{"compound": "F diffusion along the coincidence interface of Cu(111) with N-terminated WC-type TaN(0001)", "system": "4:3 surface unit cells, twist angle 30°, in-plane strain in TaN of -0.6% and -0.6%", "method": "RPBE", "remark": "the same calculation in r2SCAN missed its lab check; an idealized interface; some host atoms leave their sites in the lowest form", "diffusion barrier of interstitial F along [-101] [eV]": 0.15, "diffusion barrier of interstitial F along [1-21] [eV]": 0.15}